Calculated properties

| Formula | Symmetry | System | Functional | Remark | Volume [A^3/atom] |
|---|---|---|---|---|---|
| LaAg₂GeSi | I4mm, #107 | - | HSE06 | - | 20.3 |
| SrCa₂As₂ | P3̄m1, #164 | +1.2% biaxial strain in the (0001) plane | r2SCAN+D3(BJ)-ATM | - | 30.4 |
| Sn₂TiSe₆ | C2/m, #12 | - | rVV10 | - | 25.7 |
| O1-nickel(IV) oxide | P3̄m1, #164 | - | LDA+U | doubtful: it relaxed to a cell whose proportions differ from the given one's by over 8% | 9.0 |
| ordered In₀.₂₅Ga₀.₅Al₀.₂₅P | P3m1, #156 | - | PBEsol | - | 21.5 |
| KTaN₂ | I4̄2d, #122 | - | r2SCAN | - | 18.4 |
| ordered In₀.₇₅Ga₀.₂₅Se | R3m, #160 | -1.6% uniaxial strain along [11-20] | HSE06+D3(BJ) | - | 26.7 |
| MgLaAg₂ | R3̄m, #166 | - | r2SCAN+SOC | - | 24.0 |
| VMo₃S₂Se₆ | P3m1, #156 | - | rVV10 | - | 20.5 |
| Ca2SnF8 | C2/m | - | PBEsol | - | 13.8 |
| ZrAuAg4 | P6/mmm | - | r2SCAN+SOC | - | 18.1 |
| Rb2MoOBr5 | I4mm | - | MACE-MPA-0 (machine-learned potential) | doubtful: it relaxed to a cell whose proportions differ from the given one's by over 8% | 33.0 |